| crystal | space group | system | method | computed band gap [eV] |
|---|---|---|---|---|
| BaSr3Pd4Te4 | C2 | - | MGGAC | 0.45 |
| AlInSrTe4 | - | thin film exposing the (100) face, about 12 Å thick (on the ordered crystal's own axes) | HISS | 2.09 |